Calculated properties

1. GeO6Si2 (space group C222, no. 21), +2% strain applied along the [010] axis: DFT (PBEsol) lattice parameter along the a axis 5.132 angstrom, b lattice parameter 9.226 angstrom, c 5.605 angstrom, density ρ 2.813 g/cm³, average nearest-neighbour interatomic distance 1.632 angstrom, smallest first-neighbour distance of germanium 1.736 angstrom
2. Hg2STe (space group Fmmm, no. 69), under an applied pressure of 4 GPa: DFT (PBEsol) lattice parameter along the a axis 7.243 angstrom, b lattice parameter 8.852 angstrom, c 11.46 angstrom, density ρ 10.14 g/cm³, average nearest-neighbour interatomic distance 2.713 angstrom